- single H₂ molecule on freestanding graphene with a pore formed by removing one six-carbon ring and capping each of the 6 edge atoms with one H: transition-state theory on rev-vdW-DF2 on r²SCAN+rVV10 geometries (remark: not checked against measurements; rough, by a factor of ten or more; no tunnelling) log10 of the crossing frequency in s⁻¹ through a single pore from the gas at 1 bar, 25 °C -5.4, log10 of the crossing frequency in s⁻¹ through a single pore from the gas at 1 bar, 400 °C 1.5